Simulation summary

Te on P's site next to interstitial H in zinc-blende GaP (space group F-43m) (charge +1, spin 1/2, about Cs symmetry, nucleus: P with 4 Ga at 2.36 Å, 2.36 Å from the atom with the most spin) was studied in PBEsol on HSE06 geometries (remark: this charge is never the stable one; the isotropic part lacks core polarization; in a test radical the isotropic part was over 25% off the all-electron value), where its isotropic ³¹P hyperfine coupling constant equals 63.6 MHz and its ³¹P anisotropic hyperfine coupling constant b (A∥ = a + 2b) equals 11.4 MHz.